Q: What does r²SCAN+D4 give for WSe2 (#187)?
A: The ρ is 8.34 g/cc and the energy above the lowest-energy combination of other phases is 23 meV atom⁻¹.
In the lab, WSe2 (hexagonal, P63/mmc) shows a density of 9.2 g/cm³ (298 K).